formula	space group	system	method	remark	N(E) within ~0.4 eV of EF [states/eV per atom]
Ga2NAs	P3m1	-	r²SCAN	-	0.115
Zr₃TiN₄	P4/mmm	Hf replacing Zr (site 1 of 2), under +0.75% of biaxial strain in the (001) plane, 1 in 12	PW91	-	0.387
Ge₃Si₂C	P3m1	neutral O interstitial defect, 24-atom cell	PBEsol	-	0.118
TaNb₃N₄	P6̄m2	neutral Nb vacancy (site 2 of 2), 32-atom cell	r²SCAN	-	0.220
TiMo₂TaS₈	Pmm2	P replacing S (next to 1 Mo and 2 Ti), 1 in 32	rev-vdW-DF2	-	0.415
BaCaSb₄	Pm	Cd replacing Sb (site 4 of 4), 1 in 16	PW91	-	0.307
α-Ti₃C₂Si	-	N replacing C, 25% N	r²SCAN	-	0.335
Ir	-	neutral vacancy, 27-atom cell	PBEsol	-	0.992
RuNiCu₂Al₄	Cmmm	-	WC	-	0.381
NaZn₁₃	Fm3̄c	neutral Zn vacancy (12-fold site), 28-atom cell	PBEsol	-	0.236
Zr₂Sn₂SSe₇	Cm	-	PBE+D3(BJ)	-	0.231
MoReS₂Te₂	Imm2	Bi replacing Te (next to 2 Mo and 1 Re), 25% Bi	PBEsol	doubtful: the average over energy may be far from the value at the Fermi level itself, and can even change the other way	0.324
Sn₂GeSi	P3m1	-	PBE+D3	-	0.149
SnSiGe₂	R3m	B replacing Si, 1 in 7	optB86b-vdW	-	0.125
Hf₄Al₂CN	P3̄m1	neutral C vacancy, 32-atom cell	PBE	-	0.406
WCrAl₁₀	P312	Zn replacing Al (site 2 of 5), 1 in 30	PBE	-	0.277
SrCu2Sb2	Cmme	Pd substituting for Cu (5-fold site), 1 in 12	vdW-DF-C09	-	0.306
GaAl	Aem2	-	optB88-vdW	-	0.209
Zr₂BC	R3̄m	Nb replacing Zr, 1 in 14	PBE	-	0.370
Ti₈C₅	R3̄m	-	WC	-	0.522
Ti3Co3Ge2Si	P3	neutral Ge vacancy (next to 3 Co and 6 Ti), 27-atom cell	r²SCAN	-	0.614
Ni₂B	I4/mcm	Ga replacing B, 25% Ga	PBEsol	-	0.709
InBAs₂	P3m1	neutral O interstitial defect, 36-atom cell	PBEsol	-	0.177
CaZn5	P6/mmm	-	PBEsol	doubtful	0.339